First-principles data

When a surface Ru atom (bonded to O and 9 Ru, and to O of the adsorbate; 1.1 Å below the adsorbate-free surface's top heavy atom) beside intact adsorbed Si(OEt)4 on (0001) face of ruthenium with 25% of its hcp hollows filled by oxygen in a 2×2 superstructure (adsorbate coverage of 0.99 per nm²) is calculated with r²SCAN+rVV10, the r(Ru-O) is 2.03 angstrom, the Ru-Ru bond length (min) is 2.55 angstrom, the length of the longest ruthenium–ruthenium bond is 2.90 angstrom and the d(Ru–O_ads) is 2.49 angstrom.